| formula | symmetry | case | theory | remark | result |
|---|---|---|---|---|---|
| TaRuPt2 | P4/mmm, #123 | - | HSE03 | - | density of states within about 0.4 eV of the Fermi energy 0.463 states/eV per atom |
| In3GaP3As | Amm2, #38 | titanium on the gallium site, 1 in 4 | DFT-r2SCAN | - | computed largest spacing between adjacent energy levels near the Fermi level 0.512 eV; computed energy of the lowest unoccupied state relative to the highest occupied state 0.387 eV |
| Ru2B3 | P63/mmc | Cl substituting for B (6-fold site), 1 in 24 | PBEsol+DMFT | - | largest local d moment surviving at long times in the paramagnet 0.129 μB; largest instantaneous d-electron local moment 1.525 μB |
| InGa6As7 | Cm, #8 | tellurium on the arsenic site (site 5 of 7), 1 in 21 | r²SCAN+SOC | doubtful: it includes the strain energy of another functional's geometry | substitution energy 0.92 eV |
| monazite-type LaCrO4 | - | nitrogen on the oxygen site (site 1 of 4), 1 in 16 | HSE12 | - | computed energy of the lowest unoccupied state relative to the highest occupied state 3.019 eV; total spin magnetic moment of the cell 3 μB; largest local magnetic moment (spin contribution) 0.832 μB |
| Ti3Cr2C2N3 | R-3m, #166 | neutral titanium vacancy defect (next to 3 C and 3 N), 40-atom cell | DFT-PBEsol | - | density of states within about 0.4 eV of the Fermi energy 0.501 states/eV per atom; spin polarisation of the electronic states near the Fermi level 14.08 %; total spin magnetic moment of the cell 6.521 μB; largest local magnetic moment (spin contribution) 1.439 μB |
| YInGaN3 | - | (100) film, about 11 Å thick (on the ordered crystal's own axes), with As for the outermost N | DFT-HSE06 | - | density of states within about 0.2 eV of the Fermi energy 0.062 states/eV per atom |
| Cd2HgZn3S6 | Pm, #6 | neutral mercury self-interstitial, 24-atom cell | DFT (LDA) | doubtful | computed largest spacing between adjacent energy levels near the Fermi level 0.527 eV |
| VRh4Pt4 | I4/mmm | (110) surface, 17.3 Å film | DFT-r2SCAN | - | workfunction 5.15 eV |
| D022 VPt3 | - | cadmium on the vanadium site, 1 in 8 | DFT-r2SCAN | doubtful | substitution energy 1.39 eV |
| InGa3BP5 | Cm, #8 | - | PBE0 | - | computed band gap Eg 1.56 eV |
| Zr3W3N4 | C2, #5 | - | r²SCAN+SOC | doubtful: it includes the strain energy of another functional's geometry | formation energy from the elements -0.83 eV per atom |
| Mg4Ag2Cu | R-3m, #166 | aluminum on the magnesium site (11-fold site), 1 in 16 | DFT-r2SCAN | - | density of states within about 0.4 eV of the Fermi energy 0.302 states/eV per atom |
| CaMg3Mo4O16 | C2, #5 | - | DFT-r2SCAN | - | calculated density 4.575 g/cm^3; ⟨dNN⟩ 1.868 angstrom; unit-cell parameter a 9.581 angstrom; b 11.49 angstrom; c-axis lattice parameter 6.846 angstrom; ∠(a, c) of the conventional cell 133.5 degrees |
| Al5SiAs2Sb4 | Cm, #8 | far pair | OFR2 | - | computed energy of the lowest unoccupied state relative to the highest occupied state 0.000 eV |
| Na2ThP2 | P-3m1, #164 | silicon on the phosphorus site, 1 in 18 | r²SCAN+rVV10 | - | computed largest spacing between adjacent energy levels near the Fermi level 1.162 eV; computed energy of the lowest unoccupied state relative to the highest occupied state 0.000 eV |
| In2Ga2PAs3 | P-4m2, #115 | - | DFT-HSE06 | - | computed largest spacing between adjacent energy levels near the Fermi level 0.958 eV; computed energy of the lowest unoccupied state relative to the highest occupied state 0.958 eV |
| In4Se3S2 | C2/m, #12 | antimony on the selenium site (5-fold site), 11.1% Sb | WC | - | density of states within about 0.4 eV of the Fermi energy 0.239 states/eV per atom |
| monoclinic BaBiO3 | C2/m, #12 | titanium on the bismuth site (site 2 of 2), 1 in 6 | DFT-HSE06 | doubtful: it includes the strain energy of another functional's geometry | substitution energy -6.15 eV |
| CaMg2Ir | Cmcm, #63 | (100) slab, 10.6 Å film | DFT-r2SCAN | - | γ_surf 1.08 J m⁻² |
| Li2RhGa | F-43m | neutral Rh-on-Ga antisite, 32-atom cell | DFT-HSE06 | - | density of states within about 0.4 eV of the Fermi energy 0.300 states/eV per atom |
| MgPt2In | P4/mmm, #123 | - | DFT (LDA) | - | density of states within about 0.4 eV of the Fermi energy 0.306 states/eV per atom |
| Pt2CuAl | Pmmm, #47 | - | WC | - | density of states within about 0.4 eV of the Fermi energy 0.247 states/eV per atom |
| Sn2GeSi3N8 | R3m | neutral Sn vacancy (4-fold site), 28-atom cell, from the pure elements | r²SCAN+rVV10 | - | ΔEf 7.44 eV |